First-principles data

LuScN2 (C2/m)
functional: r²SCAN
ρ_calc: 8.332 g/cm³
⟨d_NN⟩: 2.286 angstrom
lattice parameter a: 16.98 angstrom
lattice constant b: 3.270 angstrom
unit-cell parameter c: 5.664 angstrom
β angle of the conventional unit cell: 109.5 degrees

LaCo₄Al₃ (No. 166)
functional: GGA-PBEsol
electronic density of states near the Fermi level (within about 0.2 eV): 0.680 states/eV per atom
Voigt–Reuss–Hill shear modulus: 32.19 GPa
Hill Young's modulus E_H: 88.44 GPa
second-order elastic constant C11: 224.0 GPa
second-order elastic constant C12: 99.19 GPa
second-order elastic constant C13: 68.34 GPa